Calculated properties

| Crystal | Symmetry | System | Method | Remark | Conduction band minimum below the vacuum level [eV] | experiment |
|---|---|---|---|---|---|---|
| Li4TeO5 | P-1 | (1-13) surface, ending in Li4TeO5 over Li4TeO5, from the bulk band edges | r²SCAN | - | 2.89 | - |
| (0 0 1)-oriented Ba$_2$Sn surface | No. 62 | Ba termination above Sn, from the bulk band edges | HSE | - | 1.85 | - |
| (1 0 2)-oriented Hg$_2$CdZnS$_4$ surface | No. 121 | S termination above Hg$_2$CdZnS$_2$, from the bulk band edges | HSE | - | 4.93 | - |
| (1 1 0)-oriented AgAlTeS surface | No. 9 | Ag termination above Te, from the bulk band edges | r2SCAN+rVV10 | - | 3.50 | - |
| (1 1 4)-oriented Rb$_2$CoF$_4$ surface | No. 139 | RbF termination above half a layer of F and Co, from the bulk band edges | HSE | - | 0.62 | - |
| C8H10BaN2O7 | C2/c | (110) surface, ending in H over BaHO, from the bulk band edges | r2SCAN+rVV10 | - | 1.40 | - |
| (0 1 1)-oriented Gd$_5$Y$_3$O$_{12}$ surface | No. 24 | GdO$_3$ termination above GdY, GdO$_3$ and GdO$_2$, from the bulk band edges | r²SCAN | - | 0.66 | - |
| fibrous red phosphorus (P) | - | ($\bar{1}$ 1 1) slab, 12 P termination above P, from the bulk band edges | HSE | - | 3.64 | - |
| (1 1 0)-oriented Al$_2$SiTe surface | No. 122 | Al termination above SiTe, from the bulk band edges | HSE | - | 3.75 | - |
| (0 0 1)-oriented beta-BaCu$_2$S$_2$ surface | - | half a layer of Ba termination above S, from the bulk band edges | r²SCAN | The ionisation energy lies outside the usual range, so it may be wrong | 0.37 | - |
| AgCoF3 | R-3c | (01-12) surface, ending in F over Co, from the bulk band edges | r2SCAN+U | - | 4.08 | - |
| La2NiMnO6 | P21/c | (10-1) surface, ending in O over O and O, from the bulk band edges | HSE | - | 3.71 | - |
| (0001)-oriented Ba$_3$Co(CN)$_3$ surface | No. 176 | Ba3Co(CN)3 termination above Ba3Co(CN)3, from the bulk band edges | r²SCAN | - | 1.41 | - |
| C12H12CdN12 | P-1 | (001) surface, ending in H (out of CH) over N, C, H, C, NH, H, C, NH, C, H, H, C, NH, C, H, NH, C, H, C, N, N, CH and C, from the bulk band edges | r2SCAN+rVV10 | - | 1.64 | - |
| Sn$_2$S$_3$ (tin sesquisulfide) | No. 11 | (1 0 0) slab, Sn termination above S, from the bulk band edges | r2SCAN+rVV10 | - | 4.25 | Sn2S3 (Pnma): electron affinity = 3.56 eV (single crystal, 300 K, XPS and IPES) |
| (1 0 1)-oriented Ta$_2$Co$_2$AlSb surface | No. 122 | TaSb termination above Co and TaAl, from the bulk band edges | r²SCAN | - | 3.58 | - |
| (0 0 1)-oriented MgCd$_4$Te$_5$ surface | No. 119 | half a layer of Cd termination above Te, Cd, Te, Cd, Te and Mg, from the bulk band edges | HSE | - | 3.75 | - |
| CsH3P2O6 | P-1 | (110) surface, ending in H over O, from the bulk band edges | HSE | - | -0.48 | - |
| (1 1 0)-oriented Ag$_2$Al$_2$SeS$_3$ surface | No. 5 | Se termination above Al, from the bulk band edges | r²SCAN | - | 3.99 | - |
| MgIn2SnAs4 | I-42m | (101) surface, ending in half a plane of Mg over As, from the bulk band edges | r2SCAN+rVV10 | - | 4.37 | - |
| Sb$_2$S$_3$ (antimony trisulfide) | No. 12 | (0 0 1) slab, S termination above S and Sb, from the bulk band edges | HSE | - | 4.62 | - |
| Cd2OSe | I-42d | (110) surface, ending in Cd over OSe, from the bulk band edges | r²SCAN | - | 5.48 | - |
| (1 1 0)-oriented Ba$_2$ZrVO$_6$ surface | No. 139 | ZrVO$_4$ termination above Ba$_2$O$_2$, from the bulk band edges | r2SCAN+U | - | 4.38 | - |
| glycine silver nitrate (C2H5AgN2O5) | P2_1/c | (010) facet, top layer Ag, then O, from the bulk band edges | r2SCAN+rVV10 | - | 2.51 | - |